formula & space group & method & temperature coefficient of resistance (TCR) at room temperature [% per K] & specific electrical resistance at 77 K [μΩ cm] & 300 K resistivity of a 8 nm line along the most conductive of the three axes [μΩ cm] & current-weighted electron mean free path at room temperature [nm] & Drude lifetime τ$_D$ at room temperature [fs] & κ$_e$ (Wiedemann–Franz, 300 K) [W/(m·K)] \\
\hline
rock-salt ScSb & Fm-3m & DFT (r2SCAN) & 0.37 & 2.2 & 64 & 31 & 42 & 44 \\
La$_2$O & P4/mmm & DFT (r2SCAN) & 0.35 & 12 & 62 & 1.9 & 3.0 & 13 \\
C15b ZrCu$_5$ & - & DFT (r2SCAN) & 0.36 & 5.3 & 45 & 3.7 & 8.5 & 23 \\
Li$_{15}$Pd$_4$ & I$\bar{4}$3d & DFT (r2SCAN) & 0.39 & 4.0 & 60 & 8.1 & 16 & 24 \\
LaPt & Cmcm & PBEsol + spin-orbit coupling & 0.34 & 4.0 & 22 & 7.0 & 11 & 39 \\
BaSrPd$_2$In$_4$ & Amm2 & DFT (r2SCAN) & 0.34 & 5.8 & 47 & 8.6 & 12 & 27 \\
ZrGe$_2$ & Cmcm & DFT (r2SCAN) & 0.37 & 3.5 & 41 & 10 & 14 & 27 \\
L12 TaRh$_3$ & - & PBEsol + spin-orbit coupling & 0.37 & 1.0 & 21 & 13 & 19 & 87 \\
β-PdZn & P4/mmm & DFT (r2SCAN) & 0.35 & 0.71 & 12 & 31 & 23 & 190 \\
BaPd$_2$P$_4$ & I4/mmm & DFT (r2SCAN) & 0.37 & 8.2 & 65 & 6.9 & 12 & 15 \\
Y2Ni2Sn & Immm & PBEsol + spin-orbit coupling & 0.35 & 6.5 & 43 & 4.8 & 11 & 21 \\
Ca$_2$Ir$_2$Cu & Immm & PBEsol + spin-orbit coupling & 0.35 & 2.7 & 9.5 & 12 & 20 & 51 \\